DFT results

Q: What does RPBE on rescaled r2SCAN geometries give for a free-standing 0.8 nm diameter [110] nanowire of HfN (space group Fm-3m) (14 atoms per repeat, as Hf7N7, in a competing spin state with moments of up to 0.37 μB that sum to 0.41 μB) (remark: not checked against measurements; another spin state competes)?
A: The Sharvin conductance per unit area for current along the wire axis at 300 K is 0.510 ×10¹⁵ S/m².